According to BEEF-vdW, rhombohedral Ga3 Mg2 Mn1 (R-3m) has a net magnetization of 0.00 Bohr magnetons per atom. At the GW (G₀W₀@r2SCAN) level, monoclinic Ag2 S3 Si1 (P2_1/c) (+3% uniaxial strain along [010], other dimensions held) shows a calculated lowest direct bandgap of 2.636 eV.